YAl [Pm-3m] (r2SCAN structure) was studied in DFT (r2SCAN), where its resistivity–mean free path product, constant-λ approximation equals 22.9 ×10⁻¹⁶ Ω m².
Within DFT (PBEsol), Ta₃Be₂ [P4/mbm] (remark: not checked against measurements; the phonons aren't converged) is found to have a ρ₀λ product along a (constant mean free path approximation) of 11.1 ×10⁻¹⁶ Ω m², a resistivity–mean free path product for transport along c, constant-λ approximation of 7.03 ×10⁻¹⁶ Ω m² and a (ρ₀λ)_avg, average over transport directions, constant mean free path of 9.29 ×10⁻¹⁶ Ω m².
BaMo₃Se₃ [P6₃/m] (r²SCAN geometry) was studied in hybrid DFT (HSE06), where its ρ₀λ product along a (constant mean free path approximation) equals 353 ×10⁻¹⁶ Ω m², its resistivity–mean free path product for transport along c, constant-λ approximation equals 15.0 ×10⁻¹⁶ Ω m² and its resistivity × mean free path (constant MFP, based on direction-averaged conductivity) equals 41.4 ×10⁻¹⁶ Ω m².
ZrNiBi [F-43m] (r2SCAN structure) was studied in DFT (r2SCAN), where its resistivity–mean free path product, constant-λ approximation equals 12.9 ×10⁻¹⁶ Ω m².
Within r2SCAN with spin–orbit coupling, YPdAl [Pnma] (r2SCAN structure, axes b < a < c) is found to have a ρ₀λ product along a (constant mean free path approximation) of 18.6 ×10⁻¹⁶ Ω m², a resistivity–mean free path product for transport along b, constant-λ approximation of 16.8 ×10⁻¹⁶ Ω m², a resistivity–mean free path product for transport along c, constant-λ approximation of 26.3 ×10⁻¹⁶ Ω m² and a resistivity × mean free path (constant MFP, based on direction-averaged conductivity) of 19.8 ×10⁻¹⁶ Ω m².
Within r2SCAN with spin–orbit coupling, Cr3Si-type Mo₃Al (remark: not checked against measurements) is found to have a resistivity–mean free path product, constant-λ approximation of 14.5 ×10⁻¹⁶ Ω m².
Within RPBE, CaCu₂Si₂ [I4/mmm] (remark: not checked against measurements) is found to have a ρ₀λ product along a (constant mean free path approximation) of 14.6 ×10⁻¹⁶ Ω m², a resistivity–mean free path product for transport along c, constant-λ approximation of 9.96 ×10⁻¹⁶ Ω m² and a (ρ₀λ)_avg, average over transport directions, constant mean free path of 12.7 ×10⁻¹⁶ Ω m².
Within DFT (r2SCAN), θ-CuAl2 [I4/mcm] (r2SCAN structure) is found to have a ρ₀λ product along a (constant mean free path approximation) of 8.42 ×10⁻¹⁶ Ω m², a resistivity–mean free path product for transport along c, constant-λ approximation of 6.86 ×10⁻¹⁶ Ω m² and a resistivity × mean free path (constant MFP, based on direction-averaged conductivity) of 7.82 ×10⁻¹⁶ Ω m².